Calculated properties

Compound & Symmetry & System & Functional & Result & lab value \\
\hline
NbO₂I & Pnma & ultrathin sheet, 2 ML & r²SCAN+D3(BJ) & E_vac − E_CBM 4.78 eV & - \\
Na₂AcYS₄ & P2/m & neutral Ac vacancy, 32 atoms per supercell, pure elements as reference & r²SCAN+D3(BJ) & E_f 10.47 eV & - \\
2H-NbS2 & P63/mmc & - & r²SCAN+D3(BJ) & a-axis length 3.331 Å; c-axis length 11.94 Å & a = 3.31 Å (2H) \\
Nb3Te & Pm-3n & N substituting for Te, 1 in 8 & PET-OMat-S (machine-learned potential) & energy of substitution 2.17 eV & - \\